Calculated properties

We ran r2SCAN+rVV10 shifted to the HSE06 gap on Na2Pb3ThSe6 (C2/m) and found that its refractive index at 589 nm (along b) is 3.18, its refractive index at 589 nm (along a) is 3.18 and its refractive index at 589 nm (perpendicular to the ab plane) is 3.36.

When Cm2O2(CN2) (P-3m1) is calculated with r2SCAN shifted to the HSE06 gap, the refractive index at 589 nm (across c) is 2.01 and the refractive index at 589 nm (along c) is 2.33.

When dirubidium uranium hexafluoride (Cmcm) is calculated with r2SCAN+U shifted to the HSE06 gap, the refractive index at 589 nm (along a) is 1.53, the refractive index at 589 nm (along b) is 1.53 and the refractive index at 589 nm (along c) is 1.52. In experiments on Rb2UF6 (phase not stated), the refractive index is 1.477 (middle principal value).

We ran r2SCAN shifted to the HSE06 gap on Ta(PO4)2 (Pnma) and found that its refractive index at 589 nm (along a) is 1.49, its refractive index at 589 nm (along b) is 0.60 and its refractive index at 589 nm (along c) is 1.71.

When YBO2Se (Cmc2_1) is calculated with r2SCAN shifted to the HSE06 gap, the refractive index at 589 nm (along a) is 2.27, the refractive index at 589 nm (along b) is 1.94 and the refractive index at 589 nm (along c) is 1.99.

We ran r2SCAN+U shifted to the HSE06 gap on Y3FeO6 (Cmc21) and found that its refractive index at 589 nm (along a) is 1.98, its refractive index at 589 nm (along b) is 1.98 and its refractive index at 589 nm (along c) is 2.03.

We ran r2SCAN+rVV10 shifted to the HSE06 gap on Tl4Dy3ErS8 (R-3m) and found that its refractive index at 589 nm (across c) is 2.73 and its refractive index at 589 nm (along c) is 2.83.

When Cu2MgV2O8 (P2_1/c) is calculated with r2SCAN shifted to the HSE06 gap, the refractive index at 589 nm (at 14° from c) is 2.11, the refractive index at 589 nm (along b) is 2.16 and the refractive index at 589 nm (at 14° from a) is 2.19.

When C10H12La2O16 (P2_1/c) is calculated with r2SCAN+rVV10 shifted to the HSE06 gap, the refractive index at 589 nm (at 16° from c) is 1.59, the refractive index at 589 nm (along b) is 1.69 and the refractive index at 589 nm (at 31° from a) is 1.72.

When Li6CoFe(CO3)2(PO4)2 (Pm) is calculated with r2SCAN+U shifted to the HSE06 gap, the refractive index at 589 nm (along b) is 1.61, the refractive index at 589 nm (at 31° from a) is 1.67 and the refractive index at 589 nm (at 24° from c) is 1.70.

We ran r2SCAN+rVV10 shifted to the HSE06 gap on ZrH2Cl6 (C2/c) and found that its refractive index at 589 nm (at 37° from a) is 1.80, its refractive index at 589 nm (along b) is 1.82 and its refractive index at 589 nm (at 29° from c) is 1.87.

We ran r2SCAN+U shifted to the HSE06 gap on Sr2CrWO6 (P2_1/c) and found that its refractive index at 589 nm (perpendicular to the ab plane) is 1.79, its refractive index at 589 nm (along a) is 2.08 and its refractive index at 589 nm (along b) is 2.10.

We ran r2SCAN+rVV10 shifted to the HSE06 gap on C17H18O5 (C2) and found that its refractive index at 589 nm (at 31° from a) is 1.63, its refractive index at 589 nm (along b) is 1.71 and its refractive index at 589 nm (at 32° from c) is 2.05.

We ran r2SCAN shifted to the HSE06 gap on GaZrF5 (C2/c) and found that its refractive index at 589 nm (at 3° from c) is 1.62, its refractive index at 589 nm (along b) is 1.63 and its refractive index at 589 nm (nearly perpendicular to the bc plane) is 1.66.

When Mg30ZnVO32 (P4/mmm) is calculated with r2SCAN+U shifted to the HSE06 gap, the refractive index at 589 nm (across c) is 1.73 and the refractive index at 589 nm (along c) is 1.74.

When Tl3Ca2OsO6 (C2/m) is calculated with r2SCAN shifted to the HSE06 gap, the refractive index at 589 nm (along b) is 2.70, the refractive index at 589 nm (at 9° from a) is 2.72 and the refractive index at 589 nm (nearly perpendicular to the ab plane) is 3.06.

When Fe2ZrO5 (Cmcm) is calculated with r2SCAN+U shifted to the HSE06 gap, the refractive index at 589 nm (along a) is 2.19, the refractive index at 589 nm (along b) is 2.16 and the refractive index at 589 nm (along c) is 2.15.

We ran r2SCAN+rVV10 shifted to the HSE06 gap on NaCrSnSe4 (Pm) and found that its refractive index at 589 nm (nearly perpendicular to the ab plane) is 2.92, its refractive index at 589 nm (along b) is 3.40 and its refractive index at 589 nm (at 6° from a) is 3.42.

When Ba2Fe6O11 (Pnnm) is calculated with r2SCAN+U shifted to the HSE06 gap, the refractive index at 589 nm (along a) is 2.11, the refractive index at 589 nm (along b) is 2.10 and the refractive index at 589 nm (along c) is 2.12.

When YAlSe3 (Pm) is calculated with r2SCAN+rVV10 shifted to the HSE06 gap, the refractive index at 589 nm (at 4° from a) is 2.47, the refractive index at 589 nm (nearly perpendicular to the ab plane) is 2.58 and the refractive index at 589 nm (along b) is 2.66.

When MnFeCrO4 (P4122) is calculated with r2SCAN+U shifted to the HSE06 gap, the refractive index at 589 nm (across c) is 2.37 and the refractive index at 589 nm (along c) is 2.39.

When LaAuS2 (P2_1/m) is calculated with r2SCAN+rVV10 shifted to the HSE06 gap, the refractive index at 589 nm (at 41° from c) is 2.50, the refractive index at 589 nm (at 39° from a) is 2.82 and the refractive index at 589 nm (along b) is 2.95.

We ran r2SCAN+U+rVV10 shifted to the HSE06 gap on PbMgMn2Cl8 (P2/m) and found that its refractive index at 589 nm (at 34° from a) is 1.91, its refractive index at 589 nm (at 33° from c) is 1.93 and its refractive index at 589 nm (along b) is 1.96.

We ran r2SCAN+rVV10 shifted to the HSE06 gap on Na2LiSbCl6 (R3) and found that its refractive index at 589 nm (across c) is 1.97 and its refractive index at 589 nm (along c) is 1.98.

We ran r2SCAN shifted to the HSE06 gap on InAlO3 (Pnma) and found that its refractive index at 589 nm (along a) is 1.96, its refractive index at 589 nm (along b) is 1.95 and its refractive index at 589 nm (along c) is 1.97.

We ran r2SCAN shifted to the HSE06 gap on Ga2Ti2O7 (P21/c) and found that its refractive index at 589 nm (at 36° from c) is 1.91, its refractive index at 589 nm (at 27° from a) is 2.00 and its refractive index at 589 nm (along b) is 2.02.

We ran r2SCAN+U shifted to the HSE06 gap on NaTl2Cr3F12 (C2/m) and found that its refractive index at 589 nm (along b) is 1.61, its refractive index at 589 nm (at 3° from a) is 1.61 and its refractive index at 589 nm (nearly perpendicular to the ab plane) is 1.64.

We ran r2SCAN+rVV10 shifted to the HSE06 gap on Fr2O2 (Immm) and found that its refractive index at 589 nm (along a) is 1.83, its refractive index at 589 nm (along b) is 1.90 and its refractive index at 589 nm (along c) is 1.83.

When Rb3AgF6 (P2_1/c) is calculated with r2SCAN shifted to the HSE06 gap, the refractive index at 589 nm (at 61° from c) is 1.61, the refractive index at 589 nm (at 26° from a) is 1.61 and the refractive index at 589 nm (along b) is 1.62.

We ran r2SCAN+rVV10 shifted to the HSE06 gap on LiUI6 (C2) and found that its refractive index at 589 nm (along b) is 2.69, its refractive index at 589 nm (at 8° from a) is 2.75 and its refractive index at 589 nm (nearly perpendicular to the ab plane) is 2.95.

We ran r2SCAN+rVV10 shifted to the HSE06 gap on C18H18Bi2Br6S4 (P-1) and found that its refractive index at 589 nm (at 51° from b) is 2.04, its refractive index at 589 nm (at 30° from c) is 2.18 and its refractive index at 589 nm (at 35° from a) is 2.59.

When HfH2Se (R3m) is calculated with r2SCAN shifted to the HSE06 gap, the refractive index at 589 nm (across c) is 3.09 and the refractive index at 589 nm (along c) is 3.64.